Simulation summary

a 3-atom W cluster on bare β-Si3N4(0001), unreacted with the surface
functional: rev-vdW-DF2
remark: the same calculation in r2SCAN+rVV10 missed its lab check; the surface is metastable, as it has a lower form
energy of the heaped or upright form less the flat-lying form: 0.59 eV

a 4-atom Ti cluster on a free monolayer of MoS2, with one top S in 16 missing, unreacted with the surface
functional: HSE06+D3(BJ)//r2SCAN+rVV10
remark: the same calculation in r2SCAN+rVV10 missed its lab check; rests on an intact structure that is metastable against reacting with the surface; the program warned about an electronic state; the flat form isn't level
energy of the heaped or upright form less the flat-lying form: 1.05 eV

a 2-atom Mo cluster on graphene, unreacted with the surface
functional: DFT-PBEsol
remark: the same calculation in r2SCAN+rVV10 missed its lab check; the program warned about an electronic state
energy of the heaped or upright form less the flat-lying form: 0.12 eV

3-atom gold cluster supported on bare β-Mo2N(001), unreacted with the surface
functional: r2SCAN+rVV10
remark: this method missed its lab check; the slab's magnetism may be an artefact; the flat form isn't level
energy of the heaped or upright form less the flat-lying form: 3.23 eV

Ta6/W(110), unreacted with the surface
functional: r2SCAN+rVV10
remark: this method missed its lab check
energy of the heaped or upright form less the flat-lying form: 1.34 eV

platinum cluster (n = 4) on a monolayer WS2 support, unreacted with the surface
functional: HSE06+D3(BJ)//r2SCAN+rVV10
remark: the same calculation in r2SCAN+rVV10 missed its lab check
energy of the heaped or upright form less the flat-lying form: -1.50 eV

Ag_3/α-cristobalite SiO2(101) with 4.9 single Si–OH groups per nm², unreacted with the surface
functional: r2SCAN+rVV10
remark: this method missed its lab check; may include a change of the surface itself
energy of the heaped or upright form less the flat-lying form: -0.02 eV

Pt4/Cu(111), unreacted with the surface
functional: RPBE
remark: the same calculation in r2SCAN+rVV10 missed its lab check; a larger cell may hold a lower, longer shape; the heaped form may be barely stable, or a saddle
energy of the heaped or upright form less the flat-lying form: 0.98 eV

Rh_4/O-TiN(111) (full O layer on the next N sites), unreacted with the surface
functional: r2SCAN+rVV10
remark: this method missed its lab check; rests on an intact structure that is metastable against reacting with the surface; its magnetic state differs between methods; an idealized termination
energy of the heaped or upright form less the flat-lying form: -0.20 eV

In3/Ta(110), unreacted with the surface
functional: RPBE
remark: the same calculation in r2SCAN+rVV10 missed its lab check
energy of the heaped or upright form less the flat-lying form: 0.67 eV

a 6-atom Ti cluster on monolayer 1T-HfS2, unreacted with the surface
functional: HSE06+D3(BJ)//r2SCAN+rVV10
remark: the same calculation in r2SCAN+rVV10 missed its lab check; the program warned about an electronic state; its magnetic state differs between methods
energy of the heaped or upright form less the flat-lying form: 0.23 eV

Ag_4 on clean GaN(10-10), unreacted with the surface
functional: HSE06+D3(BJ)//r2SCAN+rVV10
remark: the same calculation in r2SCAN+rVV10 missed its lab check
energy of the heaped or upright form less the flat-lying form: 0.43 eV

Cu_4 cluster on Si(111):H with each top-layer Si atom bonded to one H, unreacted with the surface
functional: HSE06+D3(BJ)//r2SCAN+rVV10
remark: the same calculation in r2SCAN+rVV10 missed its lab check; rests on an intact structure that is metastable against reacting with the surface
energy of the heaped or upright form less the flat-lying form: 0.24 eV

Rh_2 on clean MgO(100), unreacted with the surface
functional: r2SCAN+rVV10
remark: this method missed its lab check
energy of the heaped or upright form less the flat-lying form: 0.52 eV

a 4-atom Ru cluster on monolayer MoSe2, unreacted with the surface
functional: HSE06+D3(BJ)//r2SCAN+rVV10
remark: the same calculation in r2SCAN+rVV10 missed its lab check; the program warned about an electronic state; the flat form isn't level
energy of the heaped or upright form less the flat-lying form: -0.71 eV

Cu_3/ZnO(10-10) (wurtzite, bare surface), unreacted with the surface
functional: rev-vdW-DF2
remark: the same calculation in r2SCAN+rVV10 missed its lab check
energy of the heaped or upright form less the flat-lying form: 0.38 eV